DFT results

hexagonal La2O3(0001), initially bare, with 1.7 O per nm² each replaced by 2 F, reaction O(surface) + F2(g) → 2 F(surface) + 1/2 O2(g), surface area of 1.20 nm² per cell by rev-vdW-DF2//r²SCAN+rVV10 (remark: not checked against measurements) → avg. reaction energy, zero to current coverage -5.39 eV
Al0.25Ga0.75N/GaN(0001) with the Al0.25Ga0.75N coherently strained to the substrate, Ga atom (bonded to 3 N at 1.96 to 2.06 Å and 1 Ga at 2.76 Å; 2.3 Å from the defect's centre; 0.9 Å into the GaN from the interface at the Ga face (0001) of GaN) at an N vacancy with added F (charge 0; 2.2 Å into the GaN from the interface at the Ga face (0001) of GaN) in a stack by HSE06 (remark: one small model of the interface; the alloy is an ordered stand-in) → Ga IAO charge (ground state) 0.65 e